Simulation summary

At the LAK level, Sn2AgLi2 in I41/amd, No. 141 (structure optimized with r2SCAN) shows a mean Fermi velocity vF of 9.19 ×10⁵ m/s.

According to r2SCAN, InGaZnO4 (R3m) with Nb on 25% of the In sites (3.1×10²¹ cm⁻³) (crystal with Ga and Zn in separate layers, periodic array of neutral dopants, at the undoped r2SCAN lattice, site symmetry 3m, no spin-orbit coupling) (remark: not checked against measurements; another form is close in energy, and other methods may prefer it; dopant states pin the Fermi level, so the carrier count is an estimate) has a total magnetization per dopant atom of 1.55 Bohr magnetons, a spin magnetic moment at the Nb site of 1.14 Bohr magnetons and a magnetic moment on the atoms neighboring Nb of -0.02 Bohr magnetons.

According to r²SCAN+rVV10, a single Mo adatom on one layer of pseudomorphic Nb on Ta(110) (remark: the added element's arrangement is assumed) has a nearest-neighbor Nb distance at the lowest-energy site of 2.40 angstrom, a vertical distance above the outermost atom of the clean surface, at the minimum-energy site of 1.63 angstrom, a Bader partial charge at the energetically preferred site of -0.51 e and a Hirshfeld spin moment (absolute value) of the adsorbed atom at its global-minimum adsorption site of 0.00 Bohr magnetons.

At the ωB97M-V/C-PCM//B3LYP-D4 level, Si–N bond scission by N(CH3)4⁺/OH⁻ in water for the Si(NHSiH3)2F-NHSiH3 cluster model of silicon nitride (1 M pre-complexed etchant, +3 explicit H2O, associative route) (remark: this method missed its lab check; the change with temperature is unreliable; ωB97M-V's Si-N barriers are far below those from measured etch rates) shows a log₁₀(k_TST/s⁻¹) per bond (80 °C, [preassociated etchant] = 1 M) of 4.5.

According to r²SCAN-D4//ωB97X-D3(BJ), the gas-phase dissociative ionization e⁻ + GeH3(OtBu) → GeH2(OtBu) + H⁺ + 2 e⁻ (remark: not checked against measurements) has a thermochemical threshold at 0 K of 16.95 eV.

At the PBE0-D3(BJ)//ωB97X-D3(BJ) level, the reaction ZrCl3(NCO)(g) → ZrCl3(g) + NCO(g) (remark: not checked against measurements) shows a D_0 of 4.99 eV.

According to harmonic transition-state theory on rev-vdW-DF2, the reaction Cu(Me-amd)* → Cu(CH3NC(CH3)NCH2)* + H* on Al-terminated θ-CuAl2(001) (Me-amd: N,N'-dimethylacetamidinate) (remark: this method missed its lab check on barriers; the surface itself rearranges) has a log10 of the rate constant of the forward reaction in s⁻¹ at 200 °C of 5.5, a log10 of the rate constant of the forward reaction in s⁻¹ at 300 °C of 6.4, a log10 of the rate constant of the forward reaction in s⁻¹ at 400 °C of 7.1, a log10 of the backward rate constant in site⁻¹ s⁻¹ at 300 °C and unit coverages of 7.0 and a base-10 logarithm of the reactive sticking coefficient at 300 °C of 0.0.

According to LAK on r²SCAN geometries, a Zn atom (bonded to 3 O; to 4 O without the defect; 2.39 Å from the defect) at an O vacancy holding one H (charge +1; as H on metal; the missing O was bonded to 1 In, 1 Ga and 2 Zn; nearest metals Ga at 1.9 Å, Zn at 2.4 Å, Zn at 2.5 Å, In at 2.8 Å and Ga at 3.3 Å) in amorphous InGaZnO4 (cooled at 270 K/ps) (remark: such values missed their lab check; a learned potential made the glass) has a ⁶⁷Zn C_Q of 48.6 MHz.